CH3C-covered Cu(111), 0.9 nm² cell / optB88-vdW//rev-vdW-DF2 / mean formation energy per adsorbate (1.1 per nm², against CH4(g) and H2(g)) 2.85 eV / mean formation energy per adsorbate (2.2 per nm², against CH4(g) and H2(g)) 2.82 eV / mean formation energy per adsorbate (3.3 per nm², against CH4(g) and H2(g)) 2.81 eV / mean formation energy per adsorbate (4.4 per nm², against CH4(g) and H2(g)) 2.78 eV / mean formation energy per adsorbate (5.5 per nm², against CH4(g) and H2(g)) 2.85 eV / mean formation energy per adsorbate (6.7 per nm², against CH4(g) and H2(g)) 2.91 eV
amorphous Ta2O5 surface with an OH density of 4.7 nm⁻², reaction HfCl4 → HfCl3* + Cl*, 1.27 nm² cell, gas at 10 Pa / transition-state theory on optB88-vdW//r2SCAN+rVV10 (remark: r2SCAN+rVV10 missed its lab check on sticking probabilities; an unconfirmed saddle; one patch of a glass that a learned potential made; the slab has a lower form; with estimated vibrations) / log10 of the rate constant of the reaction from the adsorbed state in s⁻¹ (250 °C) 6.9
tetragonal WSi2 [I4/mmm], suspended (110)-oriented film, 0.91 nm in thickness,, 4 atomic layers / r²SCAN / density of states at the Fermi level 0.462 states/(eV atom)
CH2CHCHCH2 on Ru(10-15) / optB88-vdW//rev-vdW-DF2 (remark: the same calculation in rev-vdW-DF2 missed its lab check) / adsorption energy (negative if bound) -3.05 eV / formation energy (against CH4(g) and H2(g)) 1.65 eV
amorphous WO3 slab with a surface OH density of 4.1 per nm², modeling the native oxide on tungsten, reaction O-H* + HfCl4 → O-HfCl3* + HCl at a full inhibitor layer of bis(dimethylamino)dimethylsilane (bound by SiMe2(NMe2)2 + 2 H* → SiC4H13N* + C2H7N; 2.0 per nm²), less one molecule per cell,, 1.46 nm² cell, gas at 10 Pa / transition-state theory on optB88-vdW//r2SCAN+rVV10 (remark: not checked against measurements; one patch of a glass that a learned potential made; with estimated vibrations) / Arrhenius activation energy of desorption of the gaseous product (250 °C) 0.44 eV / log10 of the rate constant of desorption of the gaseous product in s⁻¹ (250 °C) 11.7
pristine iridium (111) substrate, surface Ir atom (bonded to 9 Ir, and to Ge of the adsorbate; 0.1 Å above the adsorbate-free surface's top heavy atom) beside reacted GeCl4 (split into Cl3Ge (on Ir) and Cl (on Ir)), coverage 0.98 per nm² / r2SCAN+rVV10 (remark: other products may be lower) / shortest bond length Ir-Ir 2.70 Å / longest bond length Ir-Ir 2.79 Å / bond length Ir-Ge (to the adsorbate) 2.34 Å
gas-phase reaction Ru(EtCp)(dmpd) → Ru(EtCp) + dmpd, dmpd: 2,4-dimethylpentadienyl / rev-vdW-DF2//PBE0-D3(BJ) (remark: not checked against measurements) / reaction enthalpy at 298 K 508.4 kJ/mol
amorphous Si3N4 with 4.3 NH2 and 4.3 NH per nm², reaction N-H* + Hf(NMe2)4 → N-Hf(NMe2)3* + HNMe2 (Hf(NMe2)4 = tetrakis(dimethylamido)hafnium) at a full inhibitor layer of butylamine (bound by BuNH2 → C4H11N*; 1.7 per nm²), 1.16 nm² cell / optB88-vdW//r2SCAN+rVV10 (remark: not checked against measurements; its edge-sharing tetrahedra may be unusually reactive; one patch of a glass that a learned potential made; the reference layer relaxed to a lower form; the slab has a lower form) / transition-state energy (relative to the separated reactants) -0.94 eV / activation barrier (from the adsorbed state) 0.46 eV / shift of the transition-state energy by the inhibitor (inhibited less uninhibited surface, each at its best site) 0.00 eV / reaction energy (from the separated reactants to the adsorbed products) -1.61 eV / reaction energy (from the separated reactants to the separated products) -1.19 eV
Cu-substituted IrSi(011) (Si-terminated, one Si → Cu, site depth 4.5 Å), axes b < a < c / rev-vdW-DF2 (remark: this method missed its lab check on pure metals) / substitution energy (Cu taken from solid Cu, Si returned to solid Si) 2.54 eV
aqueous cleavage of the Si-N bond of Si(NH2)2-NH in the ring Si(NH2)2NH(SiH2NH) (a cluster model of silicon nitride) by water, 3 further explicit waters, in pure water, associative path / ωB97M-V/C-PCM//B3LYP-D4 (remark: this method missed its lab check; ωB97M-V's Si-N barriers are far below those from measured etch rates) / Gibbs energy barrier at 25 °C (largest rise from the reactants or any minimum reached first) 77.7 kJ/mol / log10 of the Eyring rate per bond in s⁻¹ (25 °C, in pure water) -0.8
amorphous indium gallium zinc oxide with an atomic ratio of In:Ga:Zn = 3:2:1, O atom (neighbours Zn at 1.95 Å (which has 5 O), In at 2.02 Å (5 O), In at 2.34 Å (6 O); 1.89 Å from the defect) at an O vacancy (charge +2; the missing O was bonded to 3 In and 1 Ga; nearest metals In at 2.1 Å, In at 2.5 Å, In at 2.5 Å, Ga at 2.8 Å and Ga at 3.7 Å) / r²SCAN (remark: such values missed their lab check; a learned potential made the glass) / quadrupole coupling C_Q of ¹⁷O 5.48 MHz / field-gradient asymmetry η 0.20
HCOOH adsorbate on molybdenum (110) with ethylbenzene preadsorbed at an areal density of 1.7 nm⁻², 1.75 nm² cell, PhEt: ethylbenzene / optB88-vdW//rev-vdW-DF2 (remark: the same calculation in rev-vdW-DF2 missed its lab check on clean surfaces; the search may have missed a lower arrangement of the layer) / adsorption energy (negative if bound) -1.77 eV